Simulation summary

Al (Fm-3m), Ti solute–vacancy exchange jump into a neighboring Al site, 2.83 Å jump with fractional vector 0, 0.5, 0.5; RPBE (remark: not checked against measurements); activation barrier for the jump 1.16 eV
Nb (Im-3m), Co solute–vacancy exchange jump into a neighboring Nb site, 2.86 Å jump with fractional vector 0.5, 0.5, 0.5; PBEsol (remark: not checked against measurements); activation barrier for the jump 1.19 eV
Al<sub>5</sub>Mo (R-3c), hop of a host Al atom into an adjacent Al vacancy, 2.71 Å jump with fractional vector 0.34, 0, 0.08, from the 12c Al site to the 18e Al site; PBEsol (remark: not checked against measurements); activation barrier for the jump 0.64 eV; reverse migration barrier 0.43 eV
Rh (Fm-3m), Ir solute–vacancy exchange jump into a neighboring Rh site, 2.69 Å jump with fractional vector 0, 0.5, 0.5; PBEsol (remark: not checked against measurements); activation barrier for the jump 2.40 eV
Al<sub>3</sub>Y (P6<sub>3</sub>/mmc), hop of a host Al atom into an adjacent Al vacancy, 3.56 Å jump with fractional vector 0.57, 0.57, 0; PBEsol (remark: not checked against measurements); activation barrier for the jump 1.85 eV
Au (Fm-3m), jump of one solute Zn atom into a neighboring Au vacancy, 2.92 Å jump with fractional vector 0, 0.5, 0.5; r2SCAN (remark: not checked against measurements); activation barrier for the jump 0.21 eV
AuAl2 (Fm-3m), jump of one host Au atom into a neighboring Au vacancy, 4.25 Å jump with fractional vector 0, 0.5, 0.5; RPBE (remark: not checked against measurements); activation barrier for the jump 2.54 eV
Mo (Im-3m), Re solute–vacancy exchange jump into a neighboring Mo site, 2.73 Å jump with fractional vector 0.5, 0.5, 0.5; PBEsol (remark: not checked against measurements); activation barrier for the jump 1.45 eV
W (Im-3m), Zn solute–vacancy exchange jump into a neighboring W site, 2.74 Å jump with fractional vector 0.5, 0.5, 0.5; RPBE (remark: not checked against measurements); activation barrier for the jump 0.32 eV
PdAl (P2<sub>1</sub>3), hop of a host Al atom into an adjacent Al vacancy, 3.01 Å jump with fractional vector -0.19, 0.31, 0.5; PBEsol (remark: not checked against measurements); activation barrier for the jump 1.02 eV
Ta (Im-3m), jump of one solute Ga atom into a neighboring Ta vacancy, 2.86 Å jump with fractional vector 0.5, 0.5, 0.5; RPBE (remark: not checked against measurements); activation barrier for the jump 0.43 eV
Ir (Fm-3m), jump of one solute Cu atom into a neighboring Ir vacancy, 2.72 Å jump with fractional vector 0, 0.5, 0.5; r2SCAN (remark: not checked against measurements); activation barrier for the jump 0.80 eV
Ni<sub>3</sub>Si (Pm-3m), hop of a host Si atom into an adjacent Si vacancy, 3.46 Å jump with fractional vector 1, 0, 0; RPBE (remark: not checked against measurements; not relaxed in its magnetic state); activation barrier for the jump 2.53 eV
Ru (P63/mmc), jump of one solute Cr atom into a neighboring Ru vacancy, 2.64 Å jump with fractional vector 0.33, 0.67, 0.5; r2SCAN (remark: not checked against measurements); activation barrier for the jump 1.31 eV
Al<sub>2</sub>Ti (Cmmm), hop of a host Al atom into an adjacent Al vacancy, 2.88 Å jump with fractional vector 0, -0.17, 0.5, from the 2b Al site to the 4j Al site, with the a axis shorter than b; RPBE (remark: not checked against measurements); activation barrier for the jump 0.99 eV; reverse migration barrier 1.52 eV
ScSi (Cmcm), hop of a host Si atom into an adjacent Si vacancy, 3.99 Å jump with fractional vector -1, 0, 0; PBEsol (remark: not checked against measurements; not relaxed in its magnetic state); activation barrier for the jump 4.02 eV
Al<sub>3</sub>Ta (I4/mmm), hop of a host Al atom into an adjacent Al vacancy, 2.86 Å jump with fractional vector 0, -0.5, 0.25, from the 2b Al site to the 4d Al site, D022 structure; RPBE (remark: not checked against measurements); activation barrier for the jump 0.73 eV; reverse migration barrier 1.21 eV
Zr<sub>4</sub>Al<sub>3</sub> (P6/mmm), hop of a host Zr atom into an adjacent Zr vacancy, 3.4 Å jump with fractional vector 0.33, 0.67, 0.24, from the 2e Zr site to the 2d Zr site; RPBE (remark: not checked against measurements); activation barrier for the jump 1.62 eV; reverse migration barrier 2.98 eV
Os<sub>2</sub>Al<sub>3</sub> (I4/mmm), hop of a host Al atom into an adjacent Al vacancy, 2.78 Å jump with fractional vector 0, 0, 0.2, from the 2a Al site to the 4e Al site; r2SCAN (remark: not checked against measurements); activation barrier for the jump 2.19 eV; reverse migration barrier 0.82 eV
Rh<sub>2</sub>Si (Pnma), hop of a host Rh atom into an adjacent Rh vacancy, 2.81 Å jump with fractional vector 0.32, -0.5, 0.14, from the 4c Rh site whose nearest neighbor is Si at 2.39 Å to an equivalent one; RPBE (remark: not checked against measurements); activation barrier for the jump 1.79 eV
Zr<sub>2</sub>Si (I4/mcm), hop of a host Si atom into an adjacent Si vacancy, 2.65 Å jump with fractional vector 0, 0, -0.5; r2SCAN (remark: not checked against measurements); activation barrier for the jump 1.61 eV
NbSi2 (P6222), jump of one host Nb atom into a neighboring Nb vacancy, 3.25 Å jump with fractional vector 0.5, 0, -0.33; r2SCAN (remark: not checked against measurements); activation barrier for the jump 4.75 eV
Pd<sub>2</sub>Al<sub>3</sub> (P-3m1), hop of a host Al atom into an adjacent Al vacancy, 3.05 Å jump with fractional vector 0.33, 0.67, -0.35, from the 1a Al site to the 2d Al site; r2SCAN (remark: not checked against measurements); activation barrier for the jump 0.74 eV; reverse migration barrier 1.13 eV
HfAl (Cmcm), hop of a host Al atom into an adjacent Al vacancy, 4.18 Å jump with fractional vector 1, 0.14, 0.5; RPBE (remark: not checked against measurements; another atom leaves its site on the way); activation barrier for the jump 4.58 eV
Al<sub>4</sub>Ca (I4/mmm), hop of a host Al atom into an adjacent Al vacancy, 2.65 Å jump with fractional vector 0, 0.5, 0.14, from the 4d Al site to the 4e Al site; RPBE (remark: not checked against measurements); activation barrier for the jump 0.13 eV; reverse migration barrier 0.02 eV
Cu (Fm-3m), jump of one solute Ga atom into a neighboring Cu vacancy, 2.53 Å jump with fractional vector 0, 0.5, 0.5; RPBE (remark: not checked against measurements); activation barrier for the jump 0.44 eV
Ag (Fm-3m), Ru solute–vacancy exchange jump into a neighboring Ag site, 2.9 Å jump with fractional vector 0, 0.5, 0.5; r2SCAN (remark: not checked against measurements; sensitive to the k-points; not relaxed in its magnetic state); activation barrier for the jump 0.87 eV
Ni2Al3 (P-3m1), jump of one host Ni atom into a neighboring Ni vacancy, 4.15 Å jump with fractional vector 0.33, 0.67, 0.71; r2SCAN (remark: not checked against measurements; the jump passes through an intermediate minimum); activation barrier for the jump 2.61 eV
TiSi<sub>2</sub> (Fddd), hop of a host Si atom into an adjacent Si vacancy, 2.67 Å jump with fractional vector 0, 0.32, 0, with a the shortest axis and c the longest; r2SCAN (remark: not checked against measurements); activation barrier for the jump 0.27 eV
CuAl (C2/m), hop of a host Al atom into an adjacent Al vacancy, 2.9 Å jump with fractional vector 0.25, 0, 0.01, from the 4i Al site whose nearest neighbor is Cu at 2.50 Å to an equivalent one, cell with β = 125°; r2SCAN (remark: not checked against measurements); activation barrier for the jump 0.78 eV
HfSi (Pnma), jump of one host Si atom into a neighboring Si vacancy, 3.77 Å jump with fractional vector 0, 1, 0; RPBE (remark: not checked against measurements); activation barrier for the jump 4.55 eV
Mo<sub>5</sub>Si<sub>3</sub> (I4/mcm), hop of a host Mo atom into an adjacent Mo vacancy, 3.02 Å jump with fractional vector 0.28, 0.08, 0.25, from the 16k Mo site to the 4b Mo site; r2SCAN (remark: not checked against measurements); activation barrier for the jump 3.80 eV; reverse migration barrier 3.07 eV